Compound, Space group, System, Method, Theoretical band gap [eV]
orthorhombic ordered Mg₀.₂Zn₀.₈S(100) surface, "Imm2, orthorhombic", slab thickness = 7.6 Å, HSE06@PBE, 3.8